Calculated properties

Q: What does DFT (r2SCAN) give for a (110) film of Rh5CoAl4 (about 8 Å thick, with Ga for the outermost Al)?
A: The net magnetization is 0.33 μB per atom.

Q: What does vdW-DF3-opt2 give for Ag8Cu in C2/m?
A: The electronic density of states near the Fermi level (within about 0.2 eV) is 0.269 states/eV per atom.

Q: What does HSE03 give for the (001) surface of Cr2TeO6 in P42/mnm (9.1 Å film) (remark: doubtful: the cell's symmetry or starting geometry may have kept it from a lower structure)?
A: The net magnetization is 0.44 μB per atom.

Task: estimate the DFT (r2SCAN) result for a neutral hydrogen interstitial defect in Ca6YSe8 in Fm-3m (30-atom cell).
Answer: maximum atomic displacement in the host lattice 0.213 angstrom

Q: What does DFT (r2SCAN) give for a lutetium atom occupying a scandium lattice site in ScAlO3 perovskite (1 in 8)?
A: The cell parameter a is 5.240 angstrom, the unit-cell parameter b is 7.223 angstrom, the cell length c is 4.951 angstrom, the average bond length at the dopant site (8 nearest neighbors) is 2.322 angstrom and the ΔV/V (per-atom volumes) is 0.925 %.

Q: What does MACE-MPA-0+D3(BJ) (machine-learned potential) give for InSnI3 in C2/m?
A: The formation energy per atom is -0.78 eV/atom.

Q: What does DFT (PBEsol) give for Ti2Pt2S5O3 in Cm?
A: The formation energy per atom is -1.13 eV/atom.

Task: estimate the DFT (r2SCAN) result for a neutral iron antisite on the aluminum site in MnFeAl2 in Fm-3m (32-atom cell) (remark: doubtful).
Answer: net magnetic moment of the simulation cell (spin only) 43.37 μ_B

Task: estimate the DFT (PBEsol) result for MoCoGe4 in Pmc21.
Answer: lowest zone-centre optic mode frequency (negative when imaginary) 37.36 cm-1

Task: estimate the MACE-MPA-0 (machine-learned potential) result for LaY3Sn4 in Cm.
Answer: bulk modulus B 58 GPa

Task: estimate the HISS result for pyrite-type FeTe2(0 0 1) surface (6.2 Å film) (remark: doubtful: this k-mesh is coarse for a metal).
Answer: IP 6.04 eV

Q: What does r²SCAN+SOC give for Cu4Ge in I4/m?
A: The electronic density of states near the Fermi level (within about 0.4 eV) is 0.252 states/eV per atom.

Q: What does PBEsol+DMFT give for a tellurium atom occupying a bromine lattice site (5-fold site) in K2NiBr5 in I4mm (1 in 20)?
A: The long-time d-shell moment in the paramagnet (maximum over sites) is 1.397 μ_B and the max. d-shell μ_inst is 1.602 μ_B.

Task: estimate the DFT (r2SCAN) result for a neutral palladium vacancy (next to 2 Au and 10 Pd) in Pd8Au in I4/mmm (27-atom cell).
Answer: electronic density of states near the Fermi level (within about 0.4 eV) 1.571 states/eV per atom

Task: estimate the HISS result for ordered ZnS0.2Se0.4Te0.4(0 1 0) surface in Cm (8.2 Å film).
Answer: electron affinity (EA) 3.17 eV

Task: estimate the optB88-vdW result for YSc2PtGa3Ge2(0 1 0) surface in Amm2 (17.8 Å film).
Answer: theoretical bandgap energy 0.00 eV

Q: What does hybrid DFT (HSE06) give for CsK2Br3(0 1 0) surface in Immm (10.3 Å film)?
A: The theoretical smallest direct gap is 5.367 eV.

Q: What does DFT (PBEsol) give for P substituting for O (4-fold site) in Sr3Sc2O5Te in P4/mmm (10% P) (remark: doubtful: the moment doesn't fit the electron count, so bands are partly filled on this k-mesh)?
A: The net magnetic moment of the simulation cell (spin only) is 0.759 μ_B and the maximum spin magnetic moment on a single atom is 0.227 μ_B.

Task: estimate the hybrid DFT (HSE06) result for a neutral O vacancy (site 8 of 8) in Mg3Ga2GeO8 in Cm (28-atom cell, from the pure elements) (remark: doubtful: it includes the strain energy of another functional's geometry).
Answer: ΔEf 6.09 eV

Task: estimate the DFT (r2SCAN) result for F substituting for P (5-fold site) in MoP2 in Cmc21 (1 in 24).
Answer: cell parameter a 3.161 angstrom, unit-cell parameter b 11.19 angstrom, cell length c 5.013 angstrom, average distance from the dopant site to its nearest neighbor 2.193 angstrom and ΔV/V (per-atom volumes) 0.088 %

Task: estimate the DFT (r2SCAN) result for a neutral phosphorus antisite on the sulfur site in Cs3PS3 in R3m (28-atom cell, from the pure elements).
Answer: ΔEf 2.24 eV

Q: What does AM05 give for Sr2Pd4PAs3 in P-4m2?
A: The electronic density of states near the Fermi level (within about 0.4 eV) is 0.508 states/eV per atom.

Q: What does DFT (r2SCAN) give for a strontium atom occupying a calcium lattice site in 6R-CaSi2 in R-3m (1 in 8)?
A: The electronic density of states near the Fermi level (within about 0.4 eV) is 0.146 states/eV per atom.

Task: estimate the PET-OMat-S (machine-learned potential) result for Zr2TaFe(1 1 0) surface in P4mm (6.6 Å film).
Answer: surface energy 1.59 J m⁻²

Q: What does revTPSS give for a chlorine atom occupying an oxygen lattice site in Ag5Pb2O6 in P-31m (1 in 12)?
A: The electronic density of states near the Fermi level (within about 0.4 eV) is 0.095 states/eV per atom.

Q: What does r²SCAN+rVV10 give for Ge substituting for Sn in Sr4SnO6 in R-3c (1 in 4)?
A: The substitutional energy is 0.02 eV.

Q: What does DFT (r2SCAN) give for a neutral In vacancy (12-fold site) in Ca3Zn8In3 in C2/m (28-atom cell)?
A: The mean outward NN displacement Δr around the defect is -0.040 angstrom and the maximum atomic displacement in the host lattice is 0.181 angstrom.

Q: What does TM give for Hf2ZrTiIr8Zn4 in Imm2?
A: The electronic density of states near the Fermi level (within about 0.4 eV) is 0.357 states/eV per atom.

Q: What does optB88-vdW give for a nanosheet of Sn2PtSe6 in P-31m (2 layers)?
A: The cleavage energy is 0.36 J m⁻².

Task: estimate the DFT (PBEsol) result for SrGaBi in Pnma.
Answer: volume per atom 31.3 Å^3/atom

Q: What does vdW-DF-C09 give for a neutral tellurium antisite on the indium site in a sheet of AuInTe2 (32-atom cell, from the pure elements) (remark: doubtful: it includes the strain energy of another functional's geometry)?
A: The ΔEf is 2.17 eV.

Q: What does hybrid DFT (HSE06) give for Ca2SnTe3(1 0 0) surface in Immm (8.9 Å film)?
A: The electron affinity (EA) is 2.85 eV.